Simulation summary

[linear response in r2SCAN] MoZrGe (Pnma, orthorhombic): electron-phonon coupling parameter λel-ph = 0.33
[linear response in r2SCAN] Cu₄Sc₃Ge₄ (Immm, orthorhombic): electron-phonon coupling parameter λel-ph = 0.17
[linear response in r2SCAN] TiCu4Ag (F-43m): electron-phonon coupling parameter λel-ph = 0.66
[linear response in r2SCAN] TiPrN₂ (Pmmn, orthorhombic): electron-phonon coupling parameter λel-ph = 0.90
[linear response in r2SCAN] MoZn7 (Fm-3m): electron-phonon coupling parameter λel-ph = 0.28
[linear response in r2SCAN] Zr₄N₃ (C2/m, monoclinic): electron-phonon coupling parameter λel-ph = 0.46
[linear response in r2SCAN] Ti3AlN (Cmcm): electron-phonon coupling parameter λel-ph = 0.33
[linear response in PBEsol] Ga₂Mg₄Ca (P4₂/mnm, tetragonal): electron-phonon coupling parameter λel-ph = 0.68
[linear response in r2SCAN] Al₃RhSc₄ (Im3̄m, cubic), spin-orbit: if heavy: electron-phonon coupling parameter λel-ph = 0.12
[linear response in r2SCAN] Sc₄NS₃ (Cmmm, orthorhombic), spin-orbit: if heavy: electron-phonon coupling parameter λel-ph = 0.36
[linear response in PBEsol] NdZnGa3 (I4mm): electron-phonon coupling parameter λel-ph = 0.32
[linear response in r2SCAN] Ga₂Ti (I4₁/amd, tetragonal): electron-phonon coupling parameter λel-ph = 0.22
[linear response in PBEsol] La2Au3In5 (Cmc21): electron-phonon coupling parameter λel-ph = 0.46
[linear response in r2SCAN] rock-salt HfN (Fm-3m): electron-phonon coupling parameter λel-ph = 0.96
[linear response in PBEsol] Ho2NiSi (Amm2): electron-phonon coupling parameter λel-ph = 0.40
[linear response in PBEsol] RhNbSi (Pnma, orthorhombic): electron-phonon coupling parameter λel-ph = 0.137